Formula	System	Functional	Remark	Peak energy of the O K-edge absorption (5th of 5 peaks) [eV]
non-crystalline In-Ga oxide of metal composition In:Ga = 3:1	O atom (neighbours Ga at 1.95 Å (which has 6 O), In at 2.00 Å (4 O), In at 2.08 Å (5 O)), defect-free, melt-quenched sample 5, broadened by 1 eV, energy scale aligned to the experimental peak of ZnO	r²SCAN with half a core hole	such values missed their lab check; a learned potential made the glass	544.2